Calculated properties

Compound  System  Theory  Remark  Result
hydroxylated monoclinic HfO2 (-111) facet with 2.3 terminal OH and 2.3 μ-OH groups per nm²  surface O atom (bonded to 3 Hf, and to Ru of the adsorbate; 1.4 Å below the adsorbate-free surface's top heavy atom; one of 2 alike) beside the adsorbed product of the step O-H* + RuCp2 → O-Ru(C5H5)* + CpH, coverage = 0.76/nm2  HSE06 ΔSCF on r2SCAN+rVV10 geometries  its lab check passed, but had no case like this; the product may have lower forms  EB(O 1s) (adsorbate-free surface E_vac = 0, calibrated to one experimental line) 535.14 eV; EB(O 1s) − EB(substrate O 1s) -0.06 eV
hydroxylated (0001) surface of α-Al2O3 with a bridging OH density of 15.3 nm⁻²  surface O atom (bonded to 2 Al, and to Si of the adsorbate; accepting an H bond from O; 0.1 Å above the adsorbate-free surface's top heavy atom) beside the adsorbed product of the step O-H* + Si(OEt)4 → O-Si(OEt)3* + EtOH, coverage = 0.73/nm2  r2SCAN ΔSCF on r2SCAN+rVV10 geometries  its lab check passed, but had no case like this; the product may have lower forms  EB(O 1s) (adsorbate-free surface E_vac = 0, calibrated to one experimental line) 535.43 eV; EB(O 1s) − EB(substrate O 1s) 1.19 eV; initial-state contribution to the O 1s core-level shift relative to the substrate peak 0.84 eV; O 1s XPS shift due to final-state effects, measured from the substrate's own peak 0.35 eV
dehydrated amorphous SiO2 with strained, exposed Si sites and 1.4 free OH/nm²  O atom (bonded to C, and to Si of the surface) of intact adsorbed EtCOOH, coverage = 0.69/nm2  HSE06 ΔSCF on r2SCAN+rVV10 geometries  its lab check passed, but had no case like this; one small patch, and a learned potential made the glass; the surface is metastable, as it has a lower form; at best metastable, as a reacted form is lower  EB(O 1s) (adsorbate-free surface E_vac = 0, calibrated to one experimental line) 539.74 eV; EB(O 1s) − EB(substrate O 1s) 1.58 eV
Ru(0001), with a quarter layer of O in hcp hollows (2×2)  O atom (bonded to O, and to Ru of the surface) of intact adsorbed O3, coverage 0.99 per nm²  PBEsol ΔSCF on r2SCAN+rVV10 geometries  at best metastable, as a reacted form is lower  Fermi-referenced O 1s XPS binding energy calibrated to a single measured peak 531.12 eV